First-principles data

BaN₄ (P-1) by r²SCAN -> orbital-resolved DOS at EF for Ba 5d (eV⁻¹ per Ba atom) 0.29, orbital-resolved DOS at EF for N 2p (eV⁻¹ per N atom) 0.46
barium bismuthate (C2/m) by r²SCAN -> orbital-resolved DOS at EF for Ba 5d (eV⁻¹ per Ba atom) 0.014, orbital-resolved DOS at EF for Bi 6s (eV⁻¹ per Bi atom) 0.14, orbital-resolved DOS at EF for Bi 6p (eV⁻¹ per Bi atom) 0.087, orbital-resolved DOS at EF for O 2p (eV⁻¹ per O atom) 0.15
Mn₂Pd₆B (P4/mmm) by r²SCAN -> orbital-resolved DOS at EF for Mn 3d (eV⁻¹ per Mn atom) 0.10, orbital-resolved DOS at EF for Pd 4d (eV⁻¹ per Pd atom) 0.11, orbital-resolved DOS at EF for B 2p (eV⁻¹ per B atom) 0.21
Ti₅Pd₆Al (Immm) by r²SCAN -> orbital-resolved DOS at EF for Ti 3d (eV⁻¹ per Ti atom) 1.19, orbital-resolved DOS at EF for Pd 4d (eV⁻¹ per Pd atom) 0.34, orbital-resolved DOS at EF for Al 3p (eV⁻¹ per Al atom) 0.33
Mg₁₄AgAl (P4/mmm) by r²SCAN -> orbital-resolved DOS at EF for Ag 4d (eV⁻¹ per Ag atom) 0.030, orbital-resolved DOS at EF for Al 3p (eV⁻¹ per Al atom) 0.55
LaZr₂Cu (P4mm) by r²SCAN -> orbital-resolved DOS at EF for La 5d (eV⁻¹ per La atom) 1.00, orbital-resolved DOS at EF for La 4f (eV⁻¹ per La atom) 0.14, orbital-resolved DOS at EF for Zr 4d (eV⁻¹ per Zr atom) 0.58, orbital-resolved DOS at EF for Cu 3d (eV⁻¹ per Cu atom) 0.062
Ni₄PdAlAs (P4/mmm) by r²SCAN -> orbital-resolved DOS at EF for Ni 3d (eV⁻¹ per Ni atom) 0.15, orbital-resolved DOS at EF for Pd 4d (eV⁻¹ per Pd atom) 0.074, orbital-resolved DOS at EF for Al 3p (eV⁻¹ per Al atom) 0.11, orbital-resolved DOS at EF for As 4s (eV⁻¹ per As atom) 0.012, orbital-resolved DOS at EF for As 4p (eV⁻¹ per As atom) 0.11
SrCuAs2 (I4/mmm) by r²SCAN -> orbital-resolved DOS at EF for Sr 4d (eV⁻¹ per Sr atom) 0.25, orbital-resolved DOS at EF for Cu 3d (eV⁻¹ per Cu atom) 0.38, orbital-resolved DOS at EF for As 4s (eV⁻¹ per As atom) 0.027, orbital-resolved DOS at EF for As 4p (eV⁻¹ per As atom) 0.64